Simulation summary

| compound | space group | case | functional | result |
|---|---|---|---|---|
| SnPdZr | #216 | under biaxial strain of +1% in the (111) plane | PBEsol+DMFT | maximum long-time d-shell magnetic moment in the paramagnetic phase 0.000 Bohr magnetons; largest equal-time local magnetic moment of any d shell 0.804 Bohr magnetons |
| MnInCd | Pmmm | - | PBEsol+DMFT | maximum long-time d-shell magnetic moment in the paramagnetic phase 3.058 Bohr magnetons; largest equal-time local magnetic moment of any d shell 3.292 Bohr magnetons |
| B19 TiPt | Pmma | +3% uniaxial strain along [001] | PBEsol+DMFT | maximum long-time d-shell magnetic moment in the paramagnetic phase 0.219 Bohr magnetons; largest equal-time local magnetic moment of any d shell 1.615 Bohr magnetons; quasiparticle mass enhancement 1.202 |
| Al4Pt2Ru | #166 | - | PBEsol+DMFT | maximum long-time d-shell magnetic moment in the paramagnetic phase 0.011 Bohr magnetons; largest equal-time local magnetic moment of any d shell 1.369 Bohr magnetons; quasiparticle mass enhancement 1.052 |
| AlRh | #123 | - | PBEsol+DMFT | maximum long-time d-shell magnetic moment in the paramagnetic phase 0.000 Bohr magnetons; largest equal-time local magnetic moment of any d shell 1.120 Bohr magnetons; quasiparticle mass enhancement 1.070 |
| BiRh4Mn4Sb3 | #215 | - | PBEsol+DMFT | maximum long-time d-shell magnetic moment in the paramagnetic phase 3.745 Bohr magnetons; largest equal-time local magnetic moment of any d shell 3.874 Bohr magnetons |
| BaCrF6 | R-3m | +1% biaxial strain in the (0001) plane | PBEsol+DMFT | maximum long-time d-shell magnetic moment in the paramagnetic phase 1.952 Bohr magnetons; largest equal-time local magnetic moment of any d shell 2.196 Bohr magnetons |
| Ni3Pt2 | #166 | - | PBEsol+DMFT | maximum long-time d-shell magnetic moment in the paramagnetic phase 0.479 Bohr magnetons; largest equal-time local magnetic moment of any d shell 1.059 Bohr magnetons; quasiparticle mass enhancement 2.337 |
| NbF2Cl2 | #13 | at a pressure of 4.5 GPa | PBEsol+DMFT | maximum long-time d-shell magnetic moment in the paramagnetic phase 0.921 Bohr magnetons; largest equal-time local magnetic moment of any d shell 1.501 Bohr magnetons |
| MoVSi4 | #12 | - | PBEsol+DMFT | maximum long-time d-shell magnetic moment in the paramagnetic phase 0.174 Bohr magnetons; largest equal-time local magnetic moment of any d shell 1.817 Bohr magnetons; quasiparticle mass enhancement 1.164 |
| CuCo3Mo2 | #187 | - | PBEsol+DMFT | maximum long-time d-shell magnetic moment in the paramagnetic phase 0.454 Bohr magnetons; largest equal-time local magnetic moment of any d shell 1.761 Bohr magnetons; quasiparticle mass enhancement 1.679 |
| AlCo2Si | #225 | under biaxial strain of +0.8% in the (110) plane | PBEsol+DMFT | maximum long-time d-shell magnetic moment in the paramagnetic phase 0.311 Bohr magnetons; largest equal-time local magnetic moment of any d shell 1.326 Bohr magnetons; quasiparticle mass enhancement 1.601 |